Within DFT-r2SCAN, the (001) surface of BiThTe (P4/nmm) is found to have a r2SCAN energy change on adsorption of H2O without dissociation of -0.84 eV. CuGa2AsTe2 (Cm, No. 8) was studied in r²SCAN+rVV10, where its ρ_calc equals 5.79 g/cm3, its E_hull (compound itself excluded from the hull) equals 37 meV/atom and its atomisation energy per atom equals 3.37 eV atom⁻¹. Within DFT-r2SCAN, Ca5Ir19P12 (P-62m, No. 189) is found to have a magnetic moment of 0.0 μ_B/atom. Within r²SCAN+rVV10, HfZr2N2 (P-3m1, No. 164) is found to have a particle elongation (Gibbs–Wulff construction) of 1, a flatness of the Wulff polyhedron of 1.017, a Wulff-shape surface energy Σγ_hkl A_hkl/ΣA_hkl of 1.91 J/m², an energy of formation of a 5 nm nanocrystal of -1.373 eV atom⁻¹ and a Wadell sphericity of the Wulff polyhedron of 0.86.